{"compound": "hexagonal SrLiP", "space_group": "P6̄m2, hexagonal", "method": "HSEsol", "calculated band gap [eV]": 1.40}
{"compound": "monoclinic Fe₂Tl₇F₁₁", "space_group": "Pm, monoclinic", "method": "PBEsol", "calculated band gap [eV]": 0.30}
{"compound": "monoclinic Ta₂ZnO₆", "space_group": "P2₁/c, monoclinic", "system": "no spin", "method": "r2SCAN", "shear modulus [GPa]": 76, "Young's modulus [GPa]": 200}
{"compound": "MgSiN2", "space_group": "Pmc21", "method": "HSE06", "volume [Å³ per atom]": 10.5}
{"compound": "tetragonal Be₄Ni₃Mn", "space_group": "I4/mmm, tetragonal", "method": "r2SCAN+rVV10", "density [g/cm³]": 6.13, "energy above competing phases [meV/atom]": 27, "cohesive energy [eV/atom]": 4.58, "states at Fermi level [per eV per atom]": 0.26}
{"compound": "KAgS", "space_group": "I4/mmm", "method": "PBE", "magnetic moment [μB per atom]": 0.00}
{"compound": "monoclinic Mn₂PbO₄", "space_group": "P2₁/m, monoclinic", "method": "r2SCAN+U+rVV10", "volume [Å³ per atom]": 13.4}
{"compound": "hexagonal AlRbSiO₄", "space_group": "P6₃, hexagonal", "method": "PBE", "volume [Å³ per atom]": 15.7}
{"compound": "cubic perovskite NbKO₃", "method": "r2SCAN", "shear modulus [GPa]": 125, "Young's modulus [GPa]": 310}
{"compound": "trigonal IrTh₂Cl₂", "space_group": "P3̄m1, trigonal", "method": "r2SCAN+rVV10", "volume [Å³ per atom]": 28.1}
{"compound": "LuRu2", "space_group": "P63/mmc", "method": "r2SCAN", "magnetic moment [μB per atom]": 0.07}
{"compound": "trigonal IrTaBa₂Se₆", "space_group": "P3̄m1, trigonal", "method": "r2SCAN", "formation energy [eV per atom]": -1.35}
{"compound": "rhombohedral RuCoCl₆", "space_group": "R3̄, rhombohedral", "method": "r2SCAN+U", "magnetic moment [μB per atom]": 0.00}
{"compound": "orthorhombic CdCa₃S₄", "space_group": "Pmmm, orthorhombic", "method": "r2SCAN+rVV10", "formation energy [eV per atom]": -2.03}
{"compound": "cubic Co₇PN", "space_group": "F4̄3m, cubic", "method": "PBE", "formation energy [eV per atom]": 0.00}
{"compound": "orthorhombic Ta₄O₇Cl₅", "space_group": "Pmmm, orthorhombic", "method": "r2SCAN", "formation energy [eV per atom]": -2.48}
{"compound": "tetragonal PaCs₃O₄", "space_group": "I4̄m2, tetragonal", "method": "r2SCAN", "formation energy [eV per atom]": -2.50}
{"compound": "rhombohedral Li₃P₇", "space_group": "R3m, rhombohedral", "method": "HSE06", "calculated least direct gap [eV]": 2.87}
{"compound": "Nd2MoO6", "space_group": "I41/acd", "method": "r2SCAN+rVV10", "density [g/cm³]": 6.29, "energy above competing phases [meV/atom]": 5}
{"compound": "cubic FeOF", "space_group": "P2₁3, cubic", "method": "r2SCAN+U", "magnetic moment [μB per atom]": 0.00}
{"compound": "orthorhombic TiZnBi₂O₆", "space_group": "Amm2, orthorhombic", "method": "HSE06+D3", "volume [Å³ per atom]": 14.6}
{"compound": "CsCaCeF6", "space_group": "F-43m", "method": "r2SCAN+U", "density [g/cm³]": 3.72, "energy above competing phases [meV/atom]": 88}
{"compound": "orthorhombic BiBaCs", "space_group": "Pnma, orthorhombic", "method": "HSE06", "calculated band gap [eV]": 1.35}
{"compound": "orthorhombic PtPoO₄", "space_group": "P2₁2₁2, orthorhombic", "method": "r2SCAN+rVV10", "magnetic moment [μB per atom]": 0.00}